Computed values

formula & symmetry & system & functional & Si-O-Si angle [deg] \\
\hline
diamond cubic Si & Fd-3m & Pt on Si's site next to interstitial O, charge -1, Cs symmetry, atom: the defect's O, with 2 Si as neighbours & r2SCAN meta-GGA & 176 \\
β-Si3N4 & P63/m & C on Si's site next to O on N's site, charge 0, Cs symmetry, atom: the defect's O, with 2 Si as neighbours & r2SCAN meta-GGA & 131 \\